Compound  Symmetry  Case  Theory  Remark  Result
Se6 Sn7 Te1  No. 12  -  PBEsol  -  density 6.298 g/cm³; mean distance to the nearest neighbour 2.975 Å; lattice constant a 18.50 Å; lattice constant b 4.245 Å; lattice constant c 10.37 Å; β of the conventional cell 112.0 °
ZrCrN2  P-6m2  -  MACE-MPA-0 (machine-learned potential)  -  energy of formation -0.72 eV/atom
W2MoGeSi5  Cm  +3% biaxial strain in the (100) plane, other dimensions held  r2SCAN+rVV10  -  density of states within about 0.2 eV of the Fermi level 0.092 states/eV per atom
Cl1 P1 Rb4  No. 187  at p = 0.5 GPa  PBEsol  -  change in volume -3.768 %
CsYMoWO8  P3m1  -  PBE  -  shear modulus (Hill average) 12.03 GPa; Young's modulus (Hill average) 29.83 GPa; elastic constant C11 58.04 GPa; elastic constant C12 25.53 GPa; elastic constant C13 7.65 GPa
C3 Hf1 Nb1 Ta1  No. 164  P-3m1-type order, 0% pairs of dissimilar atoms  PBE  -  density of states within about 0.4 eV of the Fermi level 0.277 states/eV per atom; energy relative to the P3m1 order 17.70 meV/atom
Ag1 F6 Fe2  No. 102  -  r2SCAN  -  net moment 0.07 μB/atom
Ge1 Sb2 Se2 Te2  No. 44  -  PET-OMAD-S (machine-learned potential)  without LO-TO splitting  top optical phonon 205 cm-1
Zr3CN2  C2/m  +3.6% shear strain between [001] and [010]  PBE  -  mean distance to the nearest neighbour 2.285 Å; shortest distance from Zr to its first shell of neighbours 2.271 Å; longest distance from Zr to its first shell of neighbours 2.380 Å
Ba1 Bi1 Hf1 Na1 O6  No. 216  -  TPSS  -  computed smallest direct gap 1.756 eV
Mo1 S1 Te1  -  2D sheet, -2% uniaxial strain along the shortest lattice vector  PBEsol+D3(BJ)  -  energy relative to the unstrained cell 4.900 meV/atom; uniaxial stress, positive in tension -2.603 N/m
Ba1 K2 O12 V4  No. 82  -  PBE+U  -  net moment 0.00 μB/atom